Crystal & Symmetry & System & Functional & Computed band gap [eV] \\
\hline
MnVCo6In4 & C2/m & - & optB86b-vdW & 0.00 \\
Li$_{2}$Sr$_{2}$PBi & P$\bar{6}$m2, no. 187 & - & HSE06 & 1.41 \\
KRb4CuO2Se & P4/mmm & - & GW (G0W0@r2SCAN) & 2.22 \\
Na$_{3}$HF$_{2}$ & Immm, no. 71 & - & N12-SX & 6.00 \\
Ti$_{2}$SiGeO$_{8}$ & I$\bar{4}$m2, no. 119 & - & HISS & 5.27 \\
ordered Ta$_{0.5}$Nb$_{0.5}$Pd & P4mm, no. 99 & on the lattice of TaVPd2 & HSE06 & 0.00 \\
PbPtHf & F$\bar{4}$3m, no. 216 & on the lattice of HfNiPb & r2SCAN0 & 1.97 \\
ZrYN$_{2}$ & P4/mmm, no. 123 & - & OFR2 & 0.00 \\